When FePdAl$_2$ in Fm-3m is calculated with LDA, the modulus of elasticity in shear is 87 GPa and the modulus of elasticity is 226 GPa.
We ran r²SCAN+U on NaCoTaO$_4$ in P3 and found that its V/N is 11.9 Å³ per atom.
We ran r²SCAN on CaHg$_2$As$_2$ in P-3m1 and found that its V/N is 24.7 Å³ per atom.
When MnAs$_2$O$_6$ in P-31m is calculated with r²SCAN, the V/N is 10.4 Å³ per atom.
When Zr$_3$PtB$_3$ in Cm (no spin) is calculated with r²SCAN, the density is 8.49 g/cc, the crystal binding energy relative to isolated atoms is 6.86 eV per atom and the Fermi-level density of states is 0.33 per eV per atom.
When Ti5Te6 in C2/m is calculated with r²SCAN+DMFT at 600 K with a fixed double counting, paramagnetic, the DMFT bandgap E$_g$ in the PM phase is 0.0 eV, the highest DMFT-calculated instantaneous local moment along the quantization axis is 1.77 μB and the largest long-lived local moment along one axis in paramagnetic DMFT is 0.74 μB.
Measurements on TaAs2 (NbAs2 type, C2/m) find a density of 10.34 g/cm³ (X-ray density, X-ray diffraction). We ran r²SCAN on TaAs2 in Immm and found that its density is 10.01 g/cc, its crystal binding energy relative to isolated atoms is 5.02 eV per atom and its Fermi-level density of states is 0.101 per eV per atom.
We ran r²SCAN on Fe$_9$Be$_9$AlSi$_8$ in I4mm and found that its density is 5.34 g/cc, its formation energy ΔE$_{cp}$ relative to the most competing phases is 45 meV atom⁻¹, its crystal binding energy relative to isolated atoms is 4.56 eV per atom and its Fermi-level density of states is 0.21 per eV per atom.
We ran r²SCAN on GeSi2O2 in P21 and found that its V/N is 16.6 Å³ per atom.
We ran r²SCAN+rVV10 on FeRh$_7$Bi$_{16}$ in P1 and found that its highest magnetic moment on any atom is 2.52 μB, its magnetization is 0.00 T, its unsigned degree of spin polarisation at E$_F$ is 0.00 % and its energy of the lowest non-ferromagnetic order relative to the ferromagnetic state is -27 meV per magnetic atom.
When ordered AlSb$_{0.8}$P$_{0.2}$ in P-4m2 is calculated with r²SCAN+rVV10, the computed bandgap is 0.36 eV.
We ran r²SCAN on LaFe$_4$Si$_2$ in R-3m and found that its V/N is 15.7 Å³ per atom.
When Ca$_3$Sc in P312 is calculated with r²SCAN, the formation energy is 0.02 eV per atom.
When Ni$_3$V$_2$O$_6$ in C2/m is calculated with r²SCAN, the density is 5.77 g/cc, the formation energy ΔE$_{cp}$ relative to the most competing phases is 121 meV atom⁻¹ and the crystal binding energy relative to isolated atoms is 5.43 eV per atom.
When Sc$_2$Ge$_2$TeF$_{13}$ in P-1 is calculated with r²SCAN+rVV10, the modulus of elasticity in shear is 18 GPa and the modulus of elasticity is 45 GPa.
We ran r²SCAN+U on vanadium(II) phosphate in C2/m and found that its modulus of elasticity in shear is 85 GPa and its modulus of elasticity is 216 GPa.
We ran r²SCAN on YThCo$_2$Sn$_2$ in P4/nmm and found that its highest magnetic moment on any atom is 1.51 μB, its magnetization is 0.00 T, its unsigned degree of spin polarisation at E$_F$ is 0.00 % and its energy of the lowest non-ferromagnetic order relative to the ferromagnetic state is -5 meV per magnetic atom.
When AgNbO$_4$ in Immm is calculated with r²SCAN, the V/N is 13.3 Å³ per atom.
We ran r²SCAN+rVV10 on NaCl-type thorium monoantimonide and found that its density is 9.18 g/cc, its formation energy ΔE$_{cp}$ relative to the most competing phases is -46 meV atom⁻¹, its crystal binding energy relative to isolated atoms is 5.66 eV per atom and its Fermi-level density of states is 0.73 per eV per atom.
We ran r²SCAN+rVV10 on Ni$_3$RuSb$_3$ in Cmcm (remark: the magnetic order is undecided) and found that its highest magnetic moment on any atom is 0.60 μB, its magnetization is 0.06 T, its unsigned degree of spin polarisation at E$_F$ is 4 % and its energy of the lowest non-ferromagnetic order relative to the ferromagnetic state is 2 meV per magnetic atom.
We ran r²SCAN+rVV10 on IrTaO$_5$ in P4/nmm and found that its density is 8.30 g/cc, its formation energy ΔE$_{cp}$ relative to the most competing phases is 247 meV atom⁻¹, its crystal binding energy relative to isolated atoms is 6.06 eV per atom and its Fermi-level density of states is 0.32 per eV per atom.
We ran r²SCAN+rVV10 on Hf2Se5 in Pmm2 and found that its formation energy is -1.24 eV per atom.
We ran r²SCAN on Mn$_3$Au in P4/mmm (remark: the magnetic order is undecided) and found that its net magnetization is 0.37 μB per atom.
We ran r²SCAN+rVV10 on Sc2InTe5 in C2/m (no spin) and found that its density is 5.71 g/cc and its crystal binding energy relative to isolated atoms is 3.93 eV per atom.
When CuAu-type copper gallium diselenide is calculated with AFQMC on cohesion (against r²SCAN), the cohesive energy correction ΔE$_{coh}$ from AFQMC is 0.03 eV per atom.
When Sc$_5$Sn$_3$ in P6$_3$/mcm is calculated with r²SCAN, the K$_0$ is 77 GPa.
When BaTa$_3$Zn$_5$ in P-3m1 is calculated with r²SCAN, the V/N is 21.9 Å³ per atom.
We ran r²SCAN on LiLaV$_2$O$_6$ in Cmmm and found that its density is 5.14 g/cc, its formation energy ΔE$_{cp}$ relative to the most competing phases is 106 meV atom⁻¹, its crystal binding energy relative to isolated atoms is 6.09 eV per atom and its Fermi-level density of states is 0.26 per eV per atom.
We ran optB86b-vdW on TlAuSe in Pnma and found that its V/N is 26.9 Å³ per atom.
We ran r²SCAN+rVV10 on Au$_6$AlP$_3$ in P-1 and found that its formation energy is -0.07 eV per atom.
We ran r²SCAN+rVV10 on Ti$_2$CN$_4$ in P-1 and found that its formation energy is -1.11 eV per atom.
When Nb$_6$Mn$_6$BeSi$_4$B in P-62m is calculated with r²SCAN, the V/N is 13.8 Å³ per atom.